{"compound": "CoNiO4", "system": "two-dimensional (2D) nanosheet", "method": "DFT (LDA)", "E_vac − EF [eV]": 8.02}
{"compound": "PtNi3GeSi3", "space_group": "Pm", "system": "+1.5% [100] uniaxial strain", "method": "DFT-PBEsol", "longest Ge bond length in the first coordination shell [Å]": 2.572, "mean transverse strain ε_trans [%]": -0.469}